Computed values

According to DFT-HSE06, RbSrBO3 (P213) has a computed bandgap energy of 4.72 eV.